Computed values

fluorine-functionalized amorphous SiO2 at a coverage of 4.1 F/nm², (dimethylamino)trimethylsilane adsorbed, 1.45 nm² supercell by transition-state theory on ωB97M-V//r²SCAN+rVV10 (remark: not checked against measurements; one patch of a glass that a learned potential made; the slab has a lower form) → activation energy for molecular desorption from the Arrhenius equation at 250 °C 0.61 eV, lg(k_des/s⁻¹), molecular desorption, T = 150 °C 10.7, lg(k_des/s⁻¹), molecular desorption, T = 250 °C 12.1, lg(k_des/s⁻¹), molecular desorption, T = 350 °C 13.0
W(110) (clean surface), MoOF4 adsorbed on a full inhibitor layer of aniline (bound by aniline → C6H6N* + ½ H2; 2.0 per nm²), less one molecule per cell,, 1.48 nm² supercell by transition-state theory on r²SCAN+rVV10 (remark: not checked against measurements; with estimated vibrations) → activation energy for molecular desorption from the Arrhenius equation at 400 °C 4.81 eV, log₁₀ of the Arrhenius prefactor for desorption of the intact molecule, in s⁻¹, at 400 °C 18.5, lg(k_des/s⁻¹), molecular desorption, T = 250 °C -27.9, lg(k_des/s⁻¹), molecular desorption, T = 400 °C -17.5, lg(k_des/s⁻¹), molecular desorption, T = 550 °C -11.0
Ru(0001) (clean surface), (1,3-cyclohexadiene)(p-cymene)ruthenium adsorbed on a full inhibitor layer of butanethiol (bound by BuSH → C4H9S* + ½ H2; 5.7 per nm²), less one molecule per cell,, 1.57 nm² supercell by transition-state theory on r²SCAN+rVV10 (remark: not checked against measurements; with estimated vibrations) → activation energy for molecular desorption from the Arrhenius equation at 250 °C 0.67 eV, log₁₀ of the Arrhenius prefactor for desorption of the intact molecule, in s⁻¹, at 250 °C 18.9, lg(k_des/s⁻¹), molecular desorption, T = 150 °C 10.9, lg(k_des/s⁻¹), molecular desorption, T = 250 °C 12.4
a-Si3N4 slab terminated by NH2 (4.3 nm⁻²) and NH (4.3 nm⁻²), MoCl5 adsorbed on a full inhibitor layer of benzoic acid (bound by PhCOOH + NH2* → C7H5O2* + NH3; 4.3 per nm²), less one molecule per cell,, 1.16 nm² supercell by transition-state theory on optB88-vdW//r²SCAN+rVV10 (remark: not checked against measurements; one patch of a glass that a learned potential made; the slab has a lower form; with estimated vibrations) → activation energy for molecular desorption from the Arrhenius equation at 400 °C 0.70 eV, lg(k_des/s⁻¹), molecular desorption, T = 250 °C 9.7, lg(k_des/s⁻¹), molecular desorption, T = 400 °C 11.3, lg(k_des/s⁻¹), molecular desorption, T = 550 °C 12.2
hydroxylated monoclinic HfO2(-111), with 2.3 terminal OH and 2.3 bridging OH per nm², MoO2Cl2 adsorbed, 1.31 nm² cell by transition-state theory on ωB97M-V//r²SCAN+rVV10 (remark: not checked against measurements) → activation energy for molecular desorption from the Arrhenius equation at 250 °C 2.30 eV, lg(k_des/s⁻¹), molecular desorption, T = 150 °C -8.9, lg(k_des/s⁻¹), molecular desorption, T = 250 °C -3.7, lg(k_des/s⁻¹), molecular desorption, T = 350 °C -0.1, lg(k_des/s⁻¹), molecular desorption, T = 450 °C 2.4